VFe2Co [P4/mmm], +0.75% uniaxial strain along [100]; rev-vdW-DF2 (remark: doubtful); net magnetic moment μ: 1.06 μB per atom
W2Co3Ag [R-3m]; DFT (PBE); net magnetic moment μ: 0.74 μB per atom